According to r²SCAN + T-matrix and Boltzmann transport, In-site vanadium in indium nitride (InN) (net charge +2 per defect, number density 1 x 10^20/cm^3, scattering by free charge carriers excluded) (remark: this method missed its lab check on dopants that give free carriers; the change in the bonds probably reaches beyond the atoms calculated) has a ⟨τph-def⁻¹⟩ at 0.5 THz (mass difference only) of 0.0061 ns⁻¹, a ⟨τph-def⁻¹⟩ at 1 THz (mass difference only) of 0.095 ns⁻¹, a ⟨τph-def⁻¹⟩ at 1.5 THz (mass difference only) of 0.46 ns⁻¹, a ⟨τph-def⁻¹⟩ at 2 THz (mass difference only) of 1.5 ns⁻¹, a ⟨τph-def⁻¹⟩ at 3 THz (mass difference only) of 14 ns⁻¹ and a ⟨τph-def⁻¹⟩ at 4 THz (mass difference only) of 36 ns⁻¹.
At the r²SCAN + T-matrix and Boltzmann transport level, O-site H (H_O) in sapphire (aluminum oxide) (1×10²⁰ defects per cm³, -2 charge state, spin 1/2, H relaxed to an interstitial-like position next to its vacated site, excluding scattering by free carriers) (remark: this method missed its lab check on dopants that give free carriers; leaves out scattering by the defect's spin or reorientation) shows a ⟨τph-def⁻¹⟩ at 2 THz (mass difference only) of 0.020 ns⁻¹, a ⟨τph-def⁻¹⟩ at 3 THz (mass difference only) of 0.095 ns⁻¹, a ⟨τph-def⁻¹⟩ at 4 THz (mass difference only) of 0.28 ns⁻¹, a ⟨τph-def⁻¹⟩ at 6 THz (mass difference only) of 1.2 ns⁻¹, a ⟨τph-def⁻¹⟩ at 8 THz (mass difference only) of 2.5 ns⁻¹ and a ⟨τph-def⁻¹⟩ at 12 THz (mass difference only) of 12 ns⁻¹.